DFT results

## AlFeNa2O12Si4(110) in C2
r2SCAN+U results
specific surface energy: 0.90 J/m²

## Ga2MgY2(100) in P4/mbm
DFT (r2SCAN) results
specific surface energy: 1.33 J/m²

## Ge3Sc5(10-10) in P63/mcm
DFT (r2SCAN) results
specific surface energy: 1.59 J/m²

## CoTiZr(210) in Pnma, non-spin-polarized
DFT (r2SCAN) results
specific surface energy: 2.10 J/m²

## Bi3Se2Te2(101) in C2/m
r2SCAN+rVV10 results
specific surface energy: 0.35 J/m²

## Ga2GeTe(101) in I-42d
DFT (r2SCAN) results
remark: may be polar
specific surface energy: 0.70 J/m²

## LaPd5(0001) in P6/mmm
DFT (r2SCAN) results
specific surface energy: 1.52 J/m²

## V3Zn(210) in Pm-3n
DFT (r2SCAN) results
specific surface energy: 2.27 J/m²